Computed values

1. MnZnGe (space group P4/nmm), (001) surface, slab: large: learned potential, on a structure that it relaxed and DFT didn't adsorption energy of H by a learned potential, on a structure that it relaxed and DFT didn't -0.07 eV, adsorption energy of N by a learned potential, on a structure that it relaxed and DFT didn't 1.12 eV, adsorption energy of H less that of N by a learned potential, on a structure that it relaxed and DFT didn't -1.181 eV
2. Ti4N (space group P2/m): r2SCAN meta-GGA density 4.69 g/cm³, energy above competing phases 28 meV/atom, cohesive energy 5.55 eV/atom, states at Fermi level 0.50 per eV per atom